compound & space group & case & method & remark & result \\
\hline
wurtzite AlN with Sc on 41.7% of the cation sites & - & stress-free, one quasi-random Al28Sc20N48 cell, single domain & DFT (LDA) & functionals disagree widely & piezoelectric stress coefficient e33 3.52 C m⁻² \\
amorphous indium gallium zinc oxide with an atomic ratio of In:Ga:Zn = 5:1:3 & - & O atom (of those within 4 Å) whose 1s level changes most at an O vacancy (charge +2) & LAK on r2SCAN geometries & such values missed their lab check; a learned potential made the glass; some sites aren't minima in HSE06; some sites include a lasting rearrangement of the glass & 16-site mean of the magnitude of C_Q = eQV_zz/h for O-17 3.03 MHz; minimum absolute nuclear quadrupole coupling constant C_Q of oxygen-17 among 16 sites 1.64 MHz; upper end of the range of ¹⁷O C_Q magnitudes across 16 sites 5.42 MHz; site-to-site variation in the absolute ¹⁷O quadrupole coupling constant C_Q (1σ, 16 sites) 1.38 MHz; average absolute ¹⁷O quadrupole coupling constant C_Q for the 3 sites where O is bonded to 2 In and 2 Zn 2.20 MHz; average absolute ¹⁷O quadrupole coupling constant C_Q for the 4 sites where O is bonded to 3 In and 1 Zn 2.05 MHz \\
amorphous In-Ga-Zn oxide (In:Ga:Zn = 1:3:2) & - & O atom (bonded to 1 In, 2 Ga and 1 Zn; 3.34 Å from the defect) at an O vacancy holding two H (charge +2; as one H on metal and a hydroxyl; the missing O was bonded to 1 Ga and 3 Zn; nearest metals Ga at 1.7 Å, Zn at 2.1 Å, Zn at 2.2 Å, Zn at 2.7 Å and Ga at 3.0 Å) & DFT (r2SCAN) & not checked against measurements; a learned potential made the glass; includes a lasting rearrangement of the glass; without the cell's charged background, about 0.2 eV higher per unit of positive charge; with the core hole its sign may differ & O 1s binding energy shift without final-state effects, relative to the O average in the defect-free film 0.51 eV; O 1s BE shift (initial state only, same atom, defective minus pristine) 0.12 eV \\
amorphous In-Ga-Zn oxide (In:Ga:Zn = 1:1:2) & - & O atom (bonded to 1 In and 2 Zn; 3.67 Å from the defect) at an O vacancy holding one H (charge +1; as H on metal; the missing O was bonded to 1 Ga and 2 Zn; nearest metals Ga at 1.8 Å, Zn at 2.0 Å, Zn at 2.5 Å, Zn at 3.5 Å and Zn at 3.7 Å) & HSE06 on r2SCAN geometries & such values missed their lab check; a learned potential made the glass & nuclear quadrupole coupling constant C_Q of ¹⁷O 2.66 MHz \\
gas-phase dissociative ionization e⁻ + ZnEt2(OH2) → ZnEt2 + H2O⁺ + 2 e⁻ & - & - & PBE0-D3(BJ)//ωB97X-D3(BJ) & not checked against measurements & thermochemical reaction threshold ΔE(0 K) 12.60 eV \\
tetragonal (P42/nmc) Hf₀.₅Zr₀.₅O₂ doped with Si on 6.25% of the cation sites, plus uncompensated vacancies on 1.56% of the O sites & - & stress-free, one quasi-random Hf15Zr15Si2O63 cell & DFT (r2SCAN) & not checked against measurements; the tetragonal cell is distorted, and is tetragonal only on average; the cell is held, and may deform if free & direction-averaged optical permittivity 4.97 \\
SiMe3Cl adsorbed on Si(100)-(2×1), with one F on each dimer atom & - & coverage 0.85 per nm², intact & HSE06-D3//r2SCAN+rVV10 & not checked against measurements & E_ad (negative values indicate attraction to the surface) -0.54 eV \\
LaIrSi (lanthanum iridium silicide) & P2₁3 & r2SCAN structure & HSE06 + Boltzmann transport with a constant mean free path & the same calculation in r2SCAN missed its lab check & apparent Hall density at T = 295 K based on the magnitude of the average R_H 0.682 ×10²² cm⁻³; μ_Hall/ℓ (T = 295 K, MFP ℓ in nm) 2.64 cm²/(V s) \\
the gas-phase ion-pair formation e⁻ + In(C5Me5) → In⁺ + C5Me5⁻ + e⁻ & - & - & ωB97M-V//ωB97X-D3(BJ) & not checked against measurements & thermochemical reaction threshold ΔE(0 K) 7.33 eV \\
Mo & Im-3m & in shear on (112) along [-1-11], other stresses relaxed & DFT-PBEsol & - & true shear stress τ at γ = 19.2% 16.2 GPa; true shear stress τ at γ = 21% 15.5 GPa \\
polar orthorhombic (Pca21) ZrO2 with Ce on 9.38% of the cation sites & - & stress-free, one quasi-random Zr29Ce3O64 cell, single domain, axis 1 the long one and 3 along the polarization as counted from fluorite & hybrid DFT (HSE06) & not checked against measurements & piezoelectric stress coefficient e33 -1.50 C m⁻²; piezoelectric stress coefficient e31 -1.95 C m⁻²; piezoelectric stress coefficient e32 -1.76 C m⁻²; piezoelectric stress coefficient e15 -0.29 C m⁻²; piezoelectric stress coefficient e24 0.65 C m⁻² \\
Nb-doped monoclinic Hf₀.₅Zr₀.₅O₂ (P21/c) with 12.5% of cation sites doped and charge-compensating cation vacancies on 3.12% of cation sites & - & stress-free, one quasi-random Zr14Hf13Nb4O64 cell & hybrid DFT (HSE06) & not checked against measurements & direction-averaged optical permittivity 4.50 \\
Mg/Ta co-substituted wurtzite AlN with cation-site fractions of 25% Mg and 12.5% Ta & - & (0001) film at 0% biaxial strain, one quasi-random Al30Mg12Ta6N48 cell, single domain & r2SCAN+rVV10 & not checked against measurements & elastic modulus C11 308 GPa; elastic modulus C12 130 GPa; elastic modulus C13 113 GPa; elastic modulus C33 233 GPa; elastic modulus C44 95 GPa \\
reaction Ni(CH2CHCH2)(Cp)* → Ni(Cp)* + CH2CHCH2* on δ-Ni2Si(100) & - & - & non-spin-polarized r2SCAN+rVV10//rev-vdW-DF2 in VASP & the same calculation in rev-vdW-DF2 missed its lab check; these minima needn't be the lowest & intrinsic forward barrier from the minimum immediately before the transition state 0.215 eV; barrier of the reverse reaction from the nearest minimum on the product side of the transition state 0.538 eV \\
clean GaN(0001)-2×2 with Ga adatoms & - & reaction N2H4(g) → N2H3* + H* (dissociative adsorption; N2H3 goes to the Ga rest atom and H to the Ga adatom) at an adatom and the nearest rest atom (bare Ga and bare Ga), 1.05 nm² cell & rev-vdW-DF2//r2SCAN+rVV10 & not checked against measurements & adsorption energy prior to reaction, negative for binding -1.64 eV; E_rxn (product vs. separated reactants) -1.15 eV \\
the gas-phase dissociative electron attachment e⁻ + CBr3 → CBr2⁻ + Br & - & - & PBE0-D3(BJ)//ωB97X-D3(BJ) & not checked against measurements & thermochemical reaction threshold ΔE(0 K) 0.51 eV \\